First-principles data

LaInSe₂ [R3m] by HSE06 -> ρ 5.272 g/cm^3, average nearest-neighbour interatomic distance 3.069 Å, unit cell dimension a 4.384 Å, lattice parameter c 23.37 Å, average La-site bond length (6 nearest neighbors) 3.022 Å
CdHgSTe [R3m] by Stillinger-Weber (force field) -> second-order elastic constant C44 19.67 GPa, ν (Hill average) 0.317, longitudinal sound speed in the polycrystalline material 3.364 km/s, S-wave velocity of the polycrystalline material 1.742 km/s, elastic Debye temperature θ_D 188.9 K
Ti2NiAl3 [R-3m] by PBEsol -> mean density of states in a window of roughly ±0.2 eV centred on E_F 1.080 states/eV per atom, G_VRH 96.12 GPa, Hill-averaged Young's modulus 233.7 GPa, second-order elastic constant C11 264.3 GPa, second-order elastic constant C12 58.36 GPa, second-order elastic constant C13 79.50 GPa
Hf₈Al₃Pb [P422] by HSE06 -> mean density of states in a window of roughly ±0.4 eV centred on E_F 0.629 states/eV per atom, highest Γ-point phonon frequency of the simulation cell 386.7 cm^-1, ΔE_mix vs. I4/mcm Hf₂Pb and I4/mcm Hf₂Al -27.41 meV per atom
Ag2SbAlSe4 [I-4] by LDA -> computed direct gap E_g,dir 1.153 eV
SnO₂ [Pnma], in the unit cell of TiO₂ by HSE06 -> computed direct gap E_g,dir 4.041 eV; vs experiment: unstrained SnO2 (rutile, P42/mnm): band gap = 3.6 eV (direct, low temperature)
Mo3Se4Te2 [P-3m1] by PBEsol -> mean density of states in a window of roughly ±0.2 eV centred on E_F 0.333 states/eV per atom
Nb₃Al₂ [P4/mbm] by r2SCAN (remark: without LO-TO splitting) -> maximum zone-center phonon frequency (no LO-TO splitting) 477 cm^-1
AcScSeO6 [P312], on the lattice of AcScTeO6 by HSE06+BSE -> binding energy of the first direct exciton 0.884 eV, RI at 589 nm (incl. excitons) 2.038
NaBi₂TaO₆ [R3], (101̄0) in-plane biaxial strain of +1.5% by r²SCAN+D3(BJ)-ATM -> average high-frequency dielectric constant 4.970, polarization-averaged long-wavelength refractive index 2.229
CaCd5As4 [P-3m1] by PET-MAD-S 1.6 (machine-learned potential) -> lowest zone-center optical phonon frequency (negative if imaginary) 32.35 cm^-1
CaScAu₂Ga₂ [P3̄m1], pressurized to 8 GPa by r²SCAN+SOC -> mean density of states in a window of roughly ±0.2 eV centred on E_F 0.363 states/eV per atom